Computed values

1. Rh(hfac)(CO)2* → Rh(CF3C(O)CC(CF3)O)(CO)2* + H* on Rh(111) + 10.2 Si/nm², 1.57 nm² cell, hfac: hexafluoroacetylacetonate: optB88-vdW//rev-vdW-DF2 (remark: the same calculation in rev-vdW-DF2 missed its lab check on clean surfaces' barriers; the barrier may be too high, as the path starts above the reactants' lowest state; the surface itself rearranges) transition-state level on the energy profile, with the gas-phase reactant as zero -2.30 eV
2. elementary step N2H4* → NH2NH* + H* on the Ru(0001) surface precovered by 1.9 chd nm⁻², 1.59 nm² cell, chd: 1,3-cyclohexadiene: rev-vdW-DF2 (remark: this method missed its lab check on clean surfaces' barriers; any barrier to entering the layer is left out) transition-state level on the energy profile, with the gas-phase reactant as zero -0.50 eV
3. elementary step HCOOH* ⟶ HCOO* + H* on an Ir(211) surface precovered with hexafluoroacetylacetonate at 1.6 nm⁻², 1.82 nm² cell, hfac: hexafluoroacetylacetonate: r2SCAN+rVV10//rev-vdW-DF2 (remark: the same calculation in rev-vdW-DF2 missed its lab check on clean surfaces' barriers; any barrier to entering the layer is left out) transition-state level on the energy profile, with the gas-phase reactant as zero -1.28 eV
4. H2O* dissociation into OH* + H* on the Mo(110) surface at an acac coverage of 2.3 nm⁻², 1.75 nm² cell, acac: acetylacetonate: optB88-vdW//rev-vdW-DF2 (remark: the same calculation in rev-vdW-DF2 missed its lab check on clean surfaces' barriers; the layer has a lower arrangement that the search missed; the barrier may be too high, as the path starts above the reactants' lowest state; any barrier to entering the layer is left out) transition-state level on the energy profile, with the gas-phase reactant as zero 0.02 eV